DFT results

[PBEsol+DMFT] GaPdLi2 (space group #216): largest paramagnetic-state d-shell local moment at long times = 0.015 Bohr magnetons, instantaneous d-shell moment (maximum over sites) = 0.639 Bohr magnetons, quasiparticle mass enhancement factor m*/m_b = 1.005
[PBEsol+DMFT] Al2CuCo3 (space group #99), +1.5% equibiaxial strain in (001): largest paramagnetic-state d-shell local moment at long times = 0.644 Bohr magnetons, instantaneous d-shell moment (maximum over sites) = 1.503 Bohr magnetons, quasiparticle mass enhancement factor m*/m_b = 2.077
[PBEsol+DMFT] MnCaSi2O6 (space group #148), -1% [11-20] uniaxial strain: largest paramagnetic-state d-shell local moment at long times = 4.870 Bohr magnetons, instantaneous d-shell moment (maximum over sites) = 4.883 Bohr magnetons
[PBEsol+DMFT] NiCo2Si3P6 (space group #5), at 4 GPa: largest paramagnetic-state d-shell local moment at long times = 0.279 Bohr magnetons, instantaneous d-shell moment (maximum over sites) = 1.406 Bohr magnetons, quasiparticle mass enhancement factor m*/m_b = 1.349
[PBEsol+DMFT] HfMo4Se10 (space group P-3m1): largest paramagnetic-state d-shell local moment at long times = 0.183 Bohr magnetons, instantaneous d-shell moment (maximum over sites) = 1.834 Bohr magnetons, quasiparticle mass enhancement factor m*/m_b = 1.122
[PBEsol+DMFT] Li2BaTiO4 (space group I-42m): largest paramagnetic-state d-shell local moment at long times = 0.028 Bohr magnetons, instantaneous d-shell moment (maximum over sites) = 1.223 Bohr magnetons
[PBEsol+DMFT] MnFeF6 (space group R-3) (remark: not the ground state): largest paramagnetic-state d-shell local moment at long times = 4.795 Bohr magnetons, instantaneous d-shell moment (maximum over sites) = 4.814 Bohr magnetons
[PBEsol+DMFT] CrBa2O4 (space group #139): largest paramagnetic-state d-shell local moment at long times = 1.867 Bohr magnetons, instantaneous d-shell moment (maximum over sites) = 2.319 Bohr magnetons, quasiparticle mass enhancement factor m*/m_b = 3.574